First-principles data

With r²SCAN+rVV10, we obtain for a sheet of CdCl2 an EA of 3.8 eV.